Q: What does MACE-MPA-0 (machine-learned potential) give for Os2Co3Ge (space group P-3m1) (remark: without LO-TO splitting)?
A: The top zone-centre optical mode is 209 cm^-1.